First-principles data

Q: What does r2SCAN give for PbBeGeO4 in Cm?
A: The energy of formation is -2.01 eV per atom.

Q: What does r2SCAN+rVV10 give for C in Immm?
A: The energy of formation is 0.43 eV per atom.
When C (diamond, Fd-3m) is measured, the formation enthalpy is 1.9 kJ/mol (from graphite).

Task: estimate the r2SCAN result for rorisite (CaClF) in P4/nmm.
Answer: energy of formation -3.52 eV per atom

Task: estimate the r2SCAN result for V2Cu in P21/m.
Answer: energy of formation 0.02 eV per atom